Simulation summary

Task: estimate the r2SCAN+rVV10 result for Cd₅O₄(OH)₂ (space group P3̄m1).
Answer: energy separation between the two highest valence bands 0.00 eV

Q: What does r2SCAN+U give for CsNa2Fe3(P2O7)2Cl (space group C2/c)?
A: The net spin moment is 0.0 Bohr magnetons per atom.

Task: estimate the HSE06 result for SrCo₃O(PO₄)₃ (space group P2₁/m).
Answer: calculated minimum vertical gap between the valence and conduction bands 2.38 eV

Q: What does r2SCAN+rVV10 give for LaIrI (space group P-3m1)?
A: The wavelength of the reflectance dip is 480 nm and the reflectivity at the bottom of the spectral dip is 36 %.

Task: estimate the r²SCAN result for Y₃Mg₂TiS₈ (space group R3̄m).
Answer: ⟨μ_spin(Ti)⟩ including induced moments 1 μ_B

Task: estimate the r²SCAN result for CaCu2Au10 (space group Fmmm).
Answer: CIE L* 82, CIE a* 4, b* value 10 and C* value in CIELAB color space 11

Q: What does r²SCAN give for Ca2Au3Ga5 (space group Cmc21)?
A: The DOS at E_F is 0.34 per eV per atom.

Q: What does r²SCAN give for YSc₃Ni₈ (space group P3m1)?
A: The smallest nickel–nickel separation d_min is 2.41 angstrom, the nearest-neighbour Sc–Ni distance is 2.78 angstrom and the nearest-neighbour Y–Ni distance is 2.88 angstrom.